Calculations on Lu substituting for Pt in A15 Nb3Pt (Pm-3n) (1 in 8) with PBEsol yield an energy of substitution of 2.83 eV.
Calculations on Mg at the Ti position in β′-Cu4Ti (1 in 6) with PET-MAD-S 1.6 (machine-learned potential) yield an energy of substitution of 0.36 eV.
Calculations on Pb substituting for Ga in BaZn3Ga4 (P4/mmm) (1 in 16) with PET-OMat-S (machine-learned potential) yield an energy of substitution of 0.42 eV.
Calculations on Si substituting for Ga (site 4 of 5) in In3Ga5Se6S2 (Pm) (1 in 10) with LDA (remark: doubtful: it includes the strain energy of another functional's geometry) yield an energy of substitution of 1.52 eV.
With BEEF-vdW, we obtain for Fe at the Cu position in Ru-Cu-Al compound Ru3CuAl6 (C2, monoclinic) (1 in 4) (remark: doubtful: it includes the strain energy of another functional's geometry) an energy of substitution of -0.69 eV.
With HSE06, we obtain for Ga at the In position in zirconium indium carbide Zr3InC (Cmcm, orthorhombic) (1 in 6) an energy of substitution of -0.39 eV.
Calculations on Hg at the Al position (site 1 of 2) in indium aluminum phosphide InAl3P4 (P-4m2, tetragonal) (1 in 12) with r2SCAN yield an energy of substitution of 2.64 eV.
Calculations on Ag at the Be position in zinc-blende beryllium selenide (F-43m, cubic) (1 in 27) with PET-OMat-S (machine-learned potential) yield an energy of substitution of 2.25 eV.